Computed values

A (11-20) slab of silver(I) chloride in R3m, no. 160 (6.3 Å thin film) was studied in hybrid DFT (HSE06) (remark: doubtful: it includes the strain energy of another functional's geometry), where its specific surface energy equals 0.13 J m⁻².

The (100) surface of BaCaGe in Pnma (8.5 Å film) was studied in WC, where its specific surface energy equals 1.02 J m⁻².

Within hybrid DFT (HSE06), a (11-20) slab of NaCd4As3 in R-3m, no. 166 (11.1 Å thin film) (remark: doubtful: it includes the strain energy of another functional's geometry) is found to have a specific surface energy of 0.49 J m⁻².

A (101) slab of NbRh in P4/mmm, no. 123 (11.4 Å thin film) was studied in WC (remark: doubtful: it includes the strain energy of another functional's geometry), where its specific surface energy equals 2.42 J m⁻².

Within hybrid DFT (HSE06), the (010) surface of PdZn5 in Cmmm (5.8 Å film) (remark: doubtful: it includes the strain energy of another functional's geometry) is found to have a specific surface energy of 1.11 J m⁻².

Within DFT (LDA), a (11-20) slab of U2AsN2 in P-3m1, no. 164 (7.6 Å thin film) is found to have a specific surface energy of 1.81 J m⁻².

Within MACE-MPA-0 (machine-learned potential), a (001) slab of ZrInSn in Cmcm, no. 63 (8.3 Å thin film) is found to have a specific surface energy of 0.98 J m⁻².

Within optPBE-vdW, a (110) slab of Sc5RuAl4 in P4/mmm, no. 123 (7.0 Å thin film) (remark: doubtful: it includes the strain energy of another functional's geometry) is found to have a specific surface energy of 1.54 J m⁻².

A (110) slab of B2PAs in I-42d, no. 122 (11.5 Å thin film) was studied in PBEsol+D3(BJ) (remark: doubtful: it includes the strain energy of another functional's geometry), where its specific surface energy equals 2.40 J m⁻².

The (001) surface of SrMoO4 in P21/c (7.0 Å film) was studied in r2SCAN+rVV10, where its specific surface energy equals 0.50 J m⁻².

Within r2SCAN+D3(BJ), a (10-10) slab of ZrPtSi in P-62m, no. 189 (15.1 Å thin film) (remark: doubtful: it includes the strain energy of another functional's geometry) is found to have a specific surface energy of 2.56 J m⁻².

Within DFT-PBEsol, a (001) slab of aluminium phosphide in P4_2/mnm, no. 136 (7.8 Å thin film) is found to have a specific surface energy of 0.91 J m⁻².